Simulation summary

formula	theory	remark	thermochemical onset at 0 K [eV]
gas-phase dissociative ionization e⁻ + SbMe2(NHMe) → SbMe2 + NHMe⁺ (rearranged) + 2 e⁻	B2GP-PLYP-D3(BJ)//ωB97X-D3(BJ)	not checked against measurements	8.44
gas-phase dissociative electron attachment e⁻ + AlCl(SMe) → Al(SMe)⁻ + Cl	ωB97M-V//ωB97X-D3(BJ)	not checked against measurements	3.00
gas-phase dissociative ionization e⁻ + SeMe(CF3) → SeMe + CF3⁺ + 2 e⁻	B2GP-PLYP-D3(BJ)//ωB97X-D3(BJ)	not checked against measurements	11.73
dissociative ionization of gaseous CoO by electron impact to give Co + O⁺ + 2 e⁻	PBE0-D3(BJ)//ωB97X-D3(BJ)	not checked against measurements; the double hybrid and the other functionals disagree	17.73